anatase (titania), Fe incorporated on the Ti sublattice (Fe_Ti), most favourable atomic arrangement for each defect charge / DD-r2SCAN (remark: the supercell may bias an open shell's anisotropy; not checked against measurements) / minimum principal component of the elastic dipole tensor, charge state -1, Fermi level at the valence band maximum (positive for expansion): 1.0 eV / intermediate principal double-force moment of the defect (elastic dipole, positive = expansive), charge -1, Fermi level at the top of the valence band: 3.7 eV / largest principal value of the elastic dipole tensor in charge state -1 with the Fermi level at the VBM (positive for lattice expansion): 3.7 eV
wurtzite ZnO in P63mc, Sb on Zn's site, charge +2, spin 1/2, about C3v symmetry, nucleus: Zn with 4 O at 1.96 to 2.05 Å, 5.16 Å from the atom with the most spin / r2SCAN on HSE06 geometries (remark: this charge is never the stable one) / ⁶⁷Zn electric quadrupole coupling e²qQ/h: 12.5 MHz / atomic spin population (Voronoi partitioning): 0.003 electrons
isolated system of one neutral nitrogen atom and one neutral potassium atom, lowest-lying state found, measured from the free-atom dissociation limit / scalar-relativistic CCSD(T) (remark: not checked against measurements) / interaction potential at an internuclear distance of 0.8 Å: 72.57 eV / interaction potential at an internuclear distance of 0.9 Å: 41.90 eV / interaction potential at an internuclear distance of 1 Å: 24.79 eV / interaction potential at an internuclear distance of 1.1 Å: 15.26 eV / interaction potential at an internuclear distance of 1.2 Å: 9.895 eV / interaction potential at an internuclear distance of 1.3 Å: 6.772 eV
carbon (C) in Fd-3m, Au interstitial (Au_i), lowest-energy structure on the migration pathway / DFT-PBEsol (remark: the same calculation in r2SCAN missed its lab check) / minimum principal component of the elastic dipole tensor, charge state -1, Fermi level at the valence band maximum (positive for expansion): 55.7 eV / intermediate principal double-force moment of the defect (elastic dipole, positive = expansive), charge -1, Fermi level at the top of the valence band: 62.0 eV / largest principal value of the elastic dipole tensor in charge state -1 with the Fermi level at the VBM (positive for lattice expansion): 96.8 eV
amorphous In-Zn mixed oxide with a molar In-to-Zn ratio of 5:1, O atom (neighbours In at 2.03 Å (which has 4 O), In at 2.15 Å (5 O), In at 2.26 Å (6 O); 2.08 Å from the defect) at an O vacancy holding one H (charge 0; as H on metal; the missing O was bonded to 3 In and 1 Zn; nearest metals Zn at 2.1 Å, In at 2.1 Å, In at 2.2 Å, In at 2.4 Å and In at 3.4 Å) / HSE06 on r2SCAN geometries (remark: a learned potential made the glass; it may ionize in a larger cell; this form is never the stable one in HSE06) / s contribution to the local spin moment in the PAW sphere: 0.005 electrons / on-site p spin magnetisation within the PAW radius: 0.067 electrons
Se adatom defect on a suspended 1T-ZrSe2 monolayer / r2SCAN+rVV10 with spin–orbit coupling (remark: one charge is never the lowest in HSE06 (negative U); such values missed their lab check) / trap level E_t − E_v (+2/+1): -0.42 eV / trap depth E_c − E_t (+2/+1): 1.11 eV / (+2/+1) charge transition level relative to the vacuum level: -6.25 eV / trap level E_t − E_v (+1/0): -0.59 eV / trap depth E_c − E_t (+1/0): 1.27 eV / (+1/0) charge transition level relative to the vacuum level: -6.42 eV
amorphous In-Zn mixed oxide with a molar In-to-Zn ratio of 1:3, O atom (bonded to 4 Zn; 3.54 Å from the defect) at an O vacancy holding one H (charge +1; as H on metal; the missing O was bonded to 1 In and 3 Zn; nearest metals In at 1.9 Å, Zn at 2.0 Å, Zn at 2.0 Å, Zn at 2.3 Å and Zn at 3.4 Å) / DFT-r2SCAN (remark: such values missed their lab check; a learned potential made the glass; includes a lasting rearrangement of the glass; the sign means little, as η is near 1) / electric quadrupole coupling constant C_Q of the O-17 nucleus: 3.34 MHz / η (EFG): 0.94
single Fe adatom on a free-standing pristine 1H-MoTe2 monolayer / RPBE on r2SCAN+rVV10 geometries (remark: the same calculation in r2SCAN+rVV10 missed its lab check) / E_sheet + E_free atom − E_sheet+atom at the most stable site: 2.83 eV / transition-state energy for penetration relative to the free atom: -0.19 eV
wurtzite AlN doped with 8.33% B on the cation sites, (0001) growth plane, +2% biaxial strain, disorder represented by a single quasi-random Al44B4N48 supercell / HSE06 on r2SCAN+rVV10 geometries (remark: this method missed its lab check) / calculated E_gap (counting any defect levels): 5.3 eV
SiF2I* → SiFI* + F* on the Si-terminated TaSi2(10-12) surface / RPBE//rev-vdW-DF2 / forward activation barrier from the adsorbed reactant: 0.62 eV
hydrogenated amorphous silicon carbonitride (SiCN:H) with 39% H (modelled as Si36N22C28H54), reaction Si-CH3 + H2 → Si-H + CH4 of one molecule with one Si-CH3 bond, at one 1.87 Å bond picked for a low transition state, with the attacked Si bonded to 2 N and 2 C, and the leaving C to 3 H and 1 Si at angles of 109°, 110° and 114° to the bond / transition-state theory on r2SCAN+rVV10 (remark: not checked against measurements; the glass is a bond-switching model; other bonds change too; no tunnelling or back reaction) / log₁₀ A (pre-exponential factor A in s⁻¹, with zero-point correction, 25 °C): 10.3 / log₁₀ of the elementary-step rate constant in s⁻¹ once the molecule has reached the bond, at 400 °C: -9.7 / log10 of the rate in s⁻¹, normalized per bond, at the equilibrium gas loading for 1 bar and 400 °C: -13.1 / log₁₀ A (pre-exponential factor A in s⁻¹, with zero-point correction, 400 °C): 10.1 / log₁₀ of the elementary-step rate constant in s⁻¹ once the molecule has reached the bond, at 900 °C: -1.4 / log10 of the rate in s⁻¹, normalized per bond, at the equilibrium gas loading for 1 bar and 900 °C: -4.8
SiFN(CH3)2* decomposition to N(CH3)2* + SiF* on an Si-terminated IrSi(011) slab with axes labelled so that b < a < c / RPBE//rev-vdW-DF2 / forward activation barrier from the adsorbed reactant: 0.65 eV
ZrO2:Y,Si (antipolar Pbca, Y = 6.25% of cations, Si = 3.12% of cations, compensating V_O = 1.56% of O sites), stress-free, Zr29Y2SiO63 SQS supercell, one configuration / DFT (LDA) (remark: not checked against measurements) / energy relative to the polar orthorhombic Pca2_1 phase: -4.2 meV per formula unit
loss of a C atom from CNH2* to the Al/Sc-terminated Al3Sc(111) surface, leaving NH2* + C* / harmonic transition-state theory on rev-vdW-DF2 (remark: this method missed its lab check on barriers) / log10 of the forward rate constant in s⁻¹ at 200 °C: 1.2 / log10 of the forward rate constant in s⁻¹ at 300 °C: 3.4 / log10 of the forward rate constant in s⁻¹ at 400 °C: 5.0
one Sn atom on free-standing pristine monolayer InSe, where it lands, in a periodic sheet of 64 atoms / HSE06+rVV10 on r2SCAN+rVV10 geometries / highest occupied eigenvalue aligned to the electrostatic vacuum potential on the atom's side: -5.19 eV / ε_LUMO relative to E_vac on the atom's side: -3.78 eV
gaseous Rh(hfac), name: (hexafluoroacetylacetonato)rhodium / B2GP-PLYP-D3(BJ)//ωB97X-D3(BJ) (remark: not checked against measurements; a ground state's spin is unsure) / first vertical ionization energy: 8.79 eV / adiabatic ionization energy (AIE): 8.18 eV / EA (adiabatic): 1.41 eV
germanium (Ge) in Fd-3m, under (110)[1-10] shear, all other stress components relaxed / DFT-r2SCAN (remark: on a coarse k-mesh that may miss the band edges) / band gap at the r2SCAN maximum stress: 0.00 eV
second intermediate in the aqueous cleavage of the Si-N bond of Si(NH2)3-N(SiH3)2 (a cluster model of silicon nitride) by water, 3 further explicit waters, in pure water, associative path; at this point: adduct / B3LYP-D4/C-PCM / Si–N distance to the leaving group: 2.019 Å / interatomic distance between Si and O in the new bond: 1.670 Å / new bond–leaving group bond angle: 91 degrees
a-In–Ga–Zn–O with cation ratio In:Ga:Zn = 1:4:1, In atom (bonded to 6 O; to 5 O without the defect; 2.86 Å from the defect) at interstitial H (charge -1; as a hydroxyl; nearest metals Ga at 2.6 Å, In at 2.7 Å, In at 2.8 Å, In at 2.9 Å and Zn at 2.9 Å) / LAK on r2SCAN geometries (remark: such values missed their lab check, which had only other elements; a learned potential made the glass; metals trap two of the electrons, and in HSE06 such forms are almost never as stable as charge +1; includes a lasting rearrangement of the glass) / ¹¹⁵In NMR quadrupolar coupling parameter C_Q: -204 MHz
anatase TiO2:Al,Ta (2 Al and 2 Ta at Ti sites, 8-formula-unit cell), minimum-energy configuration among those examined, no residual stress, sp. gr. C222, anatase parent-cell axes (a ≤ b), monodomain at constant strain and 0 K / DFT (LDA) (remark: the same calculation in r2SCAN+rVV10 missed its lab check) / smallest principal static dielectric constant ε_s,min: 19.3 / second-largest principal static dielectric constant: 27.5 / static relative permittivity ε_r (maximum principal value): 31.2
reactant complex of the gas-phase reaction MoH2Cp2 + Si(OH)(OSiH3)3 → MoH(OSi(OSiH3)3)Cp2 + H2, singlet; second reactant: a molecular model of a lone silanol; surface modeled: silica / ωB97X-D3(BJ) / relative entropy at 298 K and 1 bar (vs. separated reactants): -193.0 J/(mol K) / sum of Hirshfeld charges on the atoms of the first reactant: 0.14 e
a-In–Ga–Zn–O with cation ratio In:Ga:Zn = 1:3:6, O atom (bonded to 1 In and 2 Ga; 3.02 Å from the defect) at an O vacancy (charge 0; the missing O was bonded to 1 Ga and 2 Zn; nearest metals Zn at 1.6 Å, Ga at 1.6 Å, Zn at 2.2 Å, Zn at 2.6 Å and Ga at 3.3 Å) / HSE06 on r2SCAN geometries (remark: such values missed their lab check; a learned potential made the glass) / electric quadrupole coupling constant C_Q of the O-17 nucleus: 5.01 MHz
hydroxylated monoclinic HfO2 (-111) facet with 2.3 terminal OH and 2.3 μ-OH groups per nm², O atom (bonded to C) of intact adsorbed tricarbonyl(2,3-dimethylbutadiene)ruthenium, surface coverage 0.76 nm⁻² / PBEsol ΔSCF on r2SCAN+rVV10 geometries (remark: not checked against measurements) / core-level O 1s binding-energy shift (relative to O bonded to C in gaseous Ru(dmbd)(CO)3): 0.08 eV
gas-phase reaction InHF2 → InHF + F / PBE0-D3(BJ) / In-F bond length to the leaving ligand in the reactant: 1.935 Å / total bond order to the leaving ligand (Wiberg-Mayer analysis): 0.65 / reciprocal of the compliance constant of the bond that breaks: 343 N/m / Bader charge of the leaving ligand in the reactant: -0.72 e / electronic bond dissociation energy without fragment relaxation: 466 kJ mol⁻¹
amorphous Al2O3 with 7.2 OH per nm², inhibitor layer of 1-octanethiol (bound by OctSH + OH* → C8H17S* + H2O), 1.11 nm² cell / rev-vdW-DF2//r2SCAN+rVV10 (remark: r2SCAN+rVV10 missed its lab check on layers' densities and losses; one patch of a glass that a learned potential made; the full layer is unfavourable at 200 °C and 100 Pa; the slab has a lower form) / saturation uptake per unit area, until sites run out or further molecules gain over 0.7 eV less than the first: 5.4 molecules per nm²
gas-phase dissociative ionization e⁻ + Sn(OtBu)4 → Sn(OtBu)3 + OtBu⁺ (rearranged) + 2 e⁻ / B2GP-PLYP-D3(BJ)//ωB97X-D3(BJ) (remark: not checked against measurements) / thermochemical onset at 0 K: 9.25 eV
gaseous CoCl2(OMe2)⁻, triplet, in loosely held pieces, anion of: dichloro(dimethyl ether)cobalt / ωB97X-D3(BJ) / Hirshfeld atomic charge of Co: -0.06 e / Hirshfeld charge on each Cl atom: -0.43 e / net Hirshfeld spin population at the Co site: 1.93 / Hirshfeld N_α − N_β for each Cl atom: 0.04
clean TiSi2(001) with the C54 structure, reaction [C5H7O2]* + Hf(NMe2)4 → NMe2* + [C5H7O2]Hf(NMe2)3* (Hf(NMe2)4 = tetrakis(dimethylamido)hafnium) at a full inhibitor layer of acetylacetone (enol) (bound by Hacac → C5H7O2* + H*; 2.6 per nm²), 1.57 nm² periodic slab model / r2SCAN+rVV10 (remark: not checked against measurements; from a constrained structure, not a true saddle; the slab has a lower form) / saddle-point energy relative to the isolated reactants: 1.25 eV / surface reaction barrier starting from the adsorbed state: 1.86 eV
splitting of RuO3(OH)* into co-products RuO3* and OH* on the (10-11) face of ruthenium / optB88-vdW//rev-vdW-DF2 (remark: this method puts whole depositions too far uphill; a bond is so stretched that an adsorbate may be little more than its pieces) / reaction energy for separately adsorbed reactants and products: -0.07 eV
isolated system of one neutral nitrogen atom and one neutral tungsten atom, lowest-lying state found, measured from the free-atom dissociation limit / scalar-relativistic ωB97M-V (remark: not checked against measurements) / interaction potential at an internuclear distance of 0.2 Å: 8166.0 eV / interaction potential at an internuclear distance of 0.25 Å: 4985.8 eV / interaction potential at an internuclear distance of 0.3 Å: 3245.1 eV / interaction potential at an internuclear distance of 0.35 Å: 2177.5 eV / interaction potential at an internuclear distance of 0.4 Å: 1499.5 eV / interaction potential at an internuclear distance of 0.45 Å: 1062.4 eV
gaseous AlMe(OH2), name: aqua(methyl)aluminium / ωB97M-V//ωB97X-D3(BJ) / Al 3s component of the MO emptied upon vertical ionization: 43 % / Al 3p component of the MO emptied upon vertical ionization: 26 % / C 2p component of the MO emptied upon vertical ionization: 18 % / H 1s component of the MO emptied upon vertical ionization: 4 % / ionized-orbital character not attributable to occupied free-atom shells (vertical ionization): 5 % / root-mean-square radius of the orbital emptied on vertical ionisation: 1.9 Å
an O vacancy in amorphous In-Ga oxide (In:Ga = 1:5), mean over sites / DFT-HSE06 (remark: a learned potential made the glass; not checked against measurements) / lowest single-step vacancy migration energy, charge state +2: 0.70 eV